r2SCAN predicts that the (100) surface of Hf2Zr3C5 in C2/m (9.5 Å film) has an average nearest-neighbour interatomic distance of 2.199 angstrom, a geometric slab thickness excluding atomic radii of 8.246 angstrom and a minimum atomic pair distance r_min of 2.139 angstrom.
HSE06 gives layered LiMoO2 in R-3m a DOS within ~0.2 eV of EF of 0.191 states/eV per atom and an average Fermi velocity of 8.237 10⁵ m/s.